When Ga-site Cu in monoclinic Ga₂O₃ (charge +1, spin 3/2, on the Ga site with 6 O at a mean 2.00 Å, about Cs symmetry, nucleus: Ga with 4 O at 1.81 to 1.93 Å, 3.48 Å from the atom with the most spin, mean of 2 alike) is calculated with DD-PBE0 on HSE06 geometries (remark: the isotropic part lacks core polarization), the isotropic ⁶⁹Ga hyperfine coupling a is -19.4 MHz and the axial ⁶⁹Ga hyperfine coupling b (A∥ = a + 2b) is 0.24 MHz.
We ran ωB97M-V//r²SCAN+rVV10 on the reaction Hf(NMe2)4 → HfC8H24N4(H2)* (in which the surface's O-H bond parts, with what it took from the surface in brackets; Hf(NMe2)4 = tetrakis(dimethylamido)hafnium) at a full inhibitor layer of bis(dimethylamino)dimethylsilane (bound by SiMe2(NMe2)2 + H* → SiC4H12N* + C2H7N; 3.1 per nm²), less one molecule per cell, on amorphous Ta2O5 with 4.7 OH per nm² (1.27 nm² cell) (remark: not checked against measurements; one patch of a glass that a learned potential made; the slab has a lower form) and found that its reaction energy (from the separated reactants to the adsorbed products) is -2.37 eV.